Sc2Y2GaN5 in R-3m was studied in PET-OMat-S (machine-learned potential), where its formation energy equals -1.43 eV atom⁻¹.